Calculated properties

| crystal | symmetry | theory | result |
|---|---|---|---|
| Cd3(AsO4)2 | P-1 | r2SCAN+SOC | VB spin splitting 0.00 meV; spin-splitting coefficient αVB 0.00 eV Å; spin splitting of the conduction band 0.00 meV; spin-splitting coefficient αCB 0.00 eV Å |
| Hg2SrBr6 | C2/m | r2SCAN+rVV10 | calculated band gap 1.7 eV |
| InSbI4 | C2/m | r2SCAN+rVV10 shifted to the HSE06 gap | calculated absorption threshold measured from the band-gap energy 0.32 eV; direct optical absorption onset E_onset at 10 μm⁻¹ 2.72 eV; optical absorption coefficient for vertical transitions at a wavelength of 589 nm 5.3 per μm; η_max of an ideal 0.5 μm thick solar cell (direct transitions only) 22.8 % |
| CaFe2O7B2 | R32 | r2SCAN+U | Vzz at the Ca nucleus -3.23 ×10²¹ V/m²; EFG asymmetry parameter η at the Ca site 0.01; absolute value of eQV_zz/h at the calcium nucleus 3.19 MHz; highest zero-field quadrupole resonance frequency of the Ca nuclei 0.684 MHz; Vzz at the Fe nucleus -8.16 ×10²¹ V/m²; EFG asymmetry parameter η at the Fe site 0.00 |